4H-SiC (space group P63mc), interstitial O, 4H polytype, charge +1, spin 1/2, about Cs symmetry, nucleus: C with 4 Si at 1.86 to 1.93 Å, 3.07 Å from the atom with the most spin, mean of 2 alike by r2SCAN on HSE06 geometries (remark: in a test radical the isotropic part was over 25% off the all-electron value) -> isotropic HFCC for ¹³C 8.66 MHz, ¹³C anisotropic hyperfine parameter b (A∥ = a + 2b) 1.99 MHz